formula & space group & system & functional & remark & result \\
\hline
Mo1 Re1 S4 & C2/m & nanosheet, 1 layer thick & r2SCAN+D3(BJ) & - & WF 5.95 eV \\
Mo4 Ta2 W3 & P-3m1 & (11-20) facet, d_slab = 8.9 Å & r²SCAN & - & density of electronic states g(E) within roughly 0.2 eV on either side of the Fermi level 0.666 states/eV per atom \\
Al3 Ta2 Zn3 & Pmmm & neutral Al_{Ta}, 32-atom simulation cell, with respect to the elemental phases & r²SCAN & - & E_f 1.61 eV \\
triclinic BiTaO4 & - & Fe_{Ta} (site 2 of 2), 12.5% Fe-doped & HSE & - & lattice constant a 5.560 angstrom; b-axis length 7.637 angstrom; length of lattice vector c 7.775 angstrom; mean dopant–neighbour distance over the 6 closest atoms 1.867 angstrom; lattice volume change on a per-atom basis -1.967 % \\
Ti2FePt & P4/mmm & (110) surface, 8.1 Å film & r²SCAN & - & density of electronic states g(E) within roughly 0.2 eV on either side of the Fermi level 0.799 states/eV per atom \\
Au2 Mg1 O4 & C2/c & - & r2SCAN+D4 & - & computed widest band gap in the vicinity of the Fermi level 1.855 eV; computed gap between the highest occupied and lowest unoccupied levels 1.855 eV \\
chalcopyrite ZnSnAs2 & - & Mo_{Sn}, on 1 of 8 sublattice sites & rMS-RPBEl & doubtful: it includes the strain energy of another functional's geometry & ΔE_sub 1.92 eV \\
Ru2 Ta1 & I41/amd & (101) facet, d_slab = 7.6 Å & r²SCAN & - & ⟨dNN⟩ 2.582 angstrom; slab thickness between the outermost nuclei 6.561 angstrom; closest atom–atom distance 2.486 angstrom \\